Calculated properties

Compound, System, Method, Remark, Result
cluster of 3 Ru atoms on a MoSe2 monolayer, "lowest-energy isomer identified, without surface reaction", r²SCAN+rVV10, this method missed its lab check, binding energy per atom against isolated adatoms (positive if bound) 0.77 eV; energy per atom relative to the bulk metal 3.44 eV; binding energy per atom against free atoms (positive if bound) 3.23 eV
"a 4-atom Cu cluster on Si(100)-(2×1), with one H on each dimer atom", "lowest form found, unreacted with the surface", rev-vdW-DF2, the same calculation in r2SCAN+rVV10 missed its lab check; an atom lies within the surface; includes the cost of raising sunken adatoms to the surface; rests on an intact structure that is metastable against reacting with the surface; a cluster changed between flat and heaped in this method; the flat form isn't level, binding energy per atom against isolated adatoms (positive if bound) 0.59 eV; energy to detach one atom as an isolated adatom 1.04 eV
Ta4 cluster on Al(111), "lowest-energy isomer identified, without surface reaction", r²SCAN+rVV10, this method missed its lab check; rests on an intact structure that is metastable against reacting with the surface, binding energy per atom against isolated adatoms (positive if bound) 1.88 eV; energy to detach one atom as an isolated adatom 2.07 eV; energy per atom relative to the bulk metal 2.12 eV; binding energy per atom against free atoms (positive if bound) 6.18 eV
supported W_5 cluster on bare ZrN(100), "lowest-energy isomer identified, without surface reaction", RPBE, the same calculation in r2SCAN+rVV10 missed its lab check; the program warned about an electronic state, binding energy per atom against isolated adatoms (positive if bound) 1.96 eV; energy to detach one atom as an isolated adatom 2.74 eV; energy per atom relative to the bulk metal 2.16 eV; binding energy per atom against free atoms (positive if bound) 5.49 eV; energy to split into adsorbed clusters of 3 and 2 atoms 3.94 eV
a 3-atom Bi cluster on Cu(100), "lowest form found, unreacted with the surface", RPBE, the same calculation in r2SCAN+rVV10 missed its lab check, binding energy per atom against isolated adatoms (positive if bound) 0.08 eV; energy to detach one atom as an isolated adatom 0.03 eV; binding energy per atom against free atoms (positive if bound) 2.75 eV
Au2 cluster on Mo(110), "lowest-energy isomer identified, without surface reaction", RPBE, the same calculation in r2SCAN+rVV10 missed its lab check, binding energy per atom against isolated adatoms (positive if bound) -0.01 eV; energy to detach one atom as an isolated adatom -0.02 eV; energy per atom relative to the bulk metal -0.68 eV; binding energy per atom against free atoms (positive if bound) 3.14 eV
cluster of 3 Au atoms on a WSe2 monolayer, "lowest-energy isomer identified, without surface reaction", r²SCAN+rVV10, this method missed its lab check, binding energy per atom against isolated adatoms (positive if bound) 1.05 eV; energy to detach one atom as an isolated adatom 1.18 eV; energy per atom relative to the bulk metal 1.82 eV; binding energy per atom against free atoms (positive if bound) 2.00 eV
cluster of 3 Rh atoms on TiN(111) where the next N layer is replaced in full by F, "lowest-energy configuration found, surface reaction allowed", DFT (PBEsol), "the same calculation in r2SCAN+rVV10 missed its lab check; it reacts with the surface, and a lower structure may well be missing; an idealized termination", binding energy per atom against isolated adatoms (positive if bound) 1.24 eV; energy per atom relative to the bulk metal 2.40 eV; binding energy per atom against free atoms (positive if bound) 4.28 eV
Ti_5 on α-cristobalite SiO2(101) with 4.9 F/nm², "lowest-energy isomer identified, without surface reaction", DFT (PBEsol), the same calculation in r2SCAN+rVV10 missed its lab check; rests on an intact structure that is metastable against reacting with the surface; a cluster changed between flat and heaped in this method; its magnetic state differs between methods; the flat form isn't level, binding energy per atom against isolated adatoms (positive if bound) 3.35 eV; energy per atom relative to the bulk metal 2.24 eV; binding energy per atom against free atoms (positive if bound) 3.58 eV; energy to split into adsorbed clusters of 3 and 2 atoms 3.52 eV
Au6 cluster on Pt(111), "lowest-energy isomer identified, without surface reaction", r²SCAN+rVV10, "this method missed its lab check; a larger cell may hold a lower, longer shape; the program warned about an electronic state", binding energy per atom against isolated adatoms (positive if bound) 0.30 eV; energy to detach one atom as an isolated adatom 0.49 eV; energy per atom relative to the bulk metal 0.16 eV; binding energy per atom against free atoms (positive if bound) 3.66 eV; energy to split into adsorbed clusters of 4 and 2 atoms 0.77 eV; energy to split into adsorbed clusters of 3 and 3 atoms 0.84 eV
a 2-atom Mo cluster on bare α-MoO3(010), "lowest form found, unreacted with the surface", HSE06+D3(BJ)//r²SCAN+rVV10, the same calculation in r2SCAN+rVV10 missed its lab check; an atom lies within the surface; the program warned about an electronic state, binding energy per atom against isolated adatoms (positive if bound) 0.19 eV; energy to detach one atom as an isolated adatom 0.38 eV; binding energy per atom against free atoms (positive if bound) 4.85 eV
cluster of 3 Cu atoms on a WS2 monolayer, "lowest-energy isomer identified, without surface reaction", r²SCAN+rVV10, this method missed its lab check; the program warned about an electronic state, binding energy per atom against isolated adatoms (positive if bound) 0.66 eV; energy to detach one atom as an isolated adatom 1.08 eV; energy per atom relative to the bulk metal 2.03 eV; binding energy per atom against free atoms (positive if bound) 2.10 eV
supported Ir_4 cluster on bare TiC(100), "lowest-energy isomer identified, without surface reaction", DFT (PBEsol), the same calculation in r2SCAN+rVV10 missed its lab check, binding energy per atom against isolated adatoms (positive if bound) 0.94 eV; energy to detach one atom as an isolated adatom 1.24 eV; energy per atom relative to the bulk metal 1.49 eV; binding energy per atom against free atoms (positive if bound) 6.88 eV; energy to split into adsorbed clusters of 2 and 2 atoms 1.65 eV
Sb3 cluster on Ta(110), "lowest-energy isomer identified, without surface reaction", RPBE, the same calculation in r2SCAN+rVV10 missed its lab check, binding energy per atom against isolated adatoms (positive if bound) -0.03 eV; energy to detach one atom as an isolated adatom -0.04 eV; binding energy per atom against free atoms (positive if bound) 3.97 eV
a 6-atom Al cluster on bare β-Mo2N(001), "lowest form found, unreacted with the surface", RPBE, the same calculation in r2SCAN+rVV10 missed its lab check, binding energy per atom against isolated adatoms (positive if bound) 0.22 eV; energy to detach one atom as an isolated adatom 0.20 eV; energy per atom relative to the bulk metal -0.28 eV; binding energy per atom against free atoms (positive if bound) 3.44 eV; energy to split into adsorbed clusters of 4 and 2 atoms 0.38 eV; energy to split into adsorbed clusters of 3 and 3 atoms 0.21 eV
Pt_5 on 2D hexagonal BN (monolayer), "lowest-energy isomer identified, without surface reaction", DFT (PBEsol), the same calculation in r2SCAN+rVV10 missed its lab check, binding energy per atom against isolated adatoms (positive if bound) 1.80 eV; energy to detach one atom as an isolated adatom 2.21 eV; energy per atom relative to the bulk metal 2.52 eV; energy to split into adsorbed clusters of 3 and 2 atoms 3.53 eV
a 6-atom Cu cluster on bare TaC(100), "lowest form found, unreacted with the surface", r²SCAN+rVV10, this method missed its lab check, binding energy per atom against isolated adatoms (positive if bound) 0.89 eV; energy to detach one atom as an isolated adatom 1.14 eV; energy per atom relative to the bulk metal 0.69 eV; binding energy per atom against free atoms (positive if bound) 3.44 eV; energy to split into adsorbed clusters of 4 and 2 atoms 1.16 eV; energy to split into adsorbed clusters of 3 and 3 atoms 1.22 eV
cluster of 2 Cu atoms on a MoS2 monolayer, "lowest-energy isomer identified, without surface reaction", r²SCAN+rVV10, this method missed its lab check, binding energy per atom against isolated adatoms (positive if bound) 0.25 eV; energy to detach one atom as an isolated adatom 0.50 eV; energy per atom relative to the bulk metal 2.11 eV; binding energy per atom against free atoms (positive if bound) 2.03 eV
"5-atom W cluster on bare CoSi2(111), ending in a Si-Co-Si trilayer", "lowest-energy isomer identified, without surface reaction", r²SCAN+rVV10, this method missed its lab check; rests on an intact structure that is metastable against reacting with the surface, binding energy per atom against isolated adatoms (positive if bound) -0.84 eV; energy to detach one atom as an isolated adatom -1.28 eV; energy per atom relative to the bulk metal 1.46 eV; binding energy per atom against free atoms (positive if bound) 6.89 eV; energy to split into adsorbed clusters of 3 and 2 atoms 0.96 eV
supported Cu_3 cluster on bare RuAl(110), "lowest-energy isomer identified, without surface reaction", r²SCAN+rVV10, this method missed its lab check; the program warned about an electronic state; the slab's magnetism may be an artefact, binding energy per atom against isolated adatoms (positive if bound) 0.23 eV; energy to detach one atom as an isolated adatom 0.40 eV; energy per atom relative to the bulk metal 0.43 eV; binding energy per atom against free atoms (positive if bound) 3.71 eV
Bi5 cluster adsorbed on the clean (-111) surface of monoclinic HfO2, "lowest-energy isomer identified, without surface reaction", r²SCAN+rVV10, this method missed its lab check, binding energy per atom against isolated adatoms (positive if bound) 1.21 eV; energy to detach one atom as an isolated adatom 0.77 eV; binding energy per atom against free atoms (positive if bound) 2.17 eV; energy to split into adsorbed clusters of 3 and 2 atoms 0.90 eV
"2-atom Mo cluster on hydroxylated α-Al2O3(0001), with 15.3 bridging OH per nm²", "lowest-energy isomer identified, without surface reaction", HSE06+D3(BJ)//r²SCAN+rVV10, the same calculation in r2SCAN+rVV10 missed its lab check; rests on an intact structure that is metastable against reacting with the surface, binding energy per atom against isolated adatoms (positive if bound) 1.26 eV; energy to detach one atom as an isolated adatom 2.51 eV
5-atom Ru cluster on clean W2N(001) in the tetragonal β-Mo2N structure type, "lowest-energy isomer identified, without surface reaction", RPBE, "the same calculation in r2SCAN+rVV10 missed its lab check; a larger cell may hold a lower, longer shape; rests on an intact structure that is metastable against reacting with the surface; the surface is metastable, as it has a lower form", binding energy per atom against isolated adatoms (positive if bound) 0.10 eV; energy to detach one atom as an isolated adatom 0.35 eV; energy per atom relative to the bulk metal 0.77 eV; binding energy per atom against free atoms (positive if bound) 5.21 eV; energy to split into adsorbed clusters of 3 and 2 atoms 1.46 eV
5-atom Ni nanocluster on Ru(0001) with O occupying 25% of the hcp hollows in a (2×2) superstructure, "lowest-energy isomer identified, without surface reaction", r²SCAN+rVV10, this method missed its lab check; rests on an intact structure that is metastable against reacting with the surface; the slab's magnetism may be an artefact, binding energy per atom against isolated adatoms (positive if bound) 0.64 eV; energy per atom relative to the bulk metal 0.74 eV; binding energy per atom against free atoms (positive if bound) 4.10 eV; energy to split into adsorbed clusters of 3 and 2 atoms 0.93 eV